Bi4CaCs2MgMn2 [P4_2/mcm] | r²SCAN | magnetic moment per atom: 0.80 μ_B/atom
InPtS4 [P-3] | r2SCAN+rVV10 | volumetric mass density: 5.32 g/cm3
F7Mn2Mo [C2] | r²SCAN | magnetic moment per atom: 0.00 μ_B/atom
CsGeI3 [R3m] | HSE06 | calculated E_gap: 1.41 eV; vs measured: band gap = 1.6 eV